Calculated properties

Within r2SCAN+rVV10, Sr-ended SrVO₃(001) with a Pt(111) overlayer (remark: this method failed its lab check) is found to have a work of separation of 1.36 J/m², a work of adhesion (at most twice the metal's surface energy) of 1.36 J/m² and a contact angle of 111 degrees.